## anatase TiO$_{2}$, Vac$_{O}$-Al$_{Ti}$ complex, charge +2, spin 1/2, about C1 symmetry, nucleus: O with 3 Ti at 1.90 to 2.03 Å, 2.7 Å from the atom with the most spin
DD-PBE0 on HSE06 geometries results
remark: the defect's images may have set the spin's place; the sign means little, as η is near 1
quadrupole coupling eQVzz/h of ¹⁷O: -1.03 MHz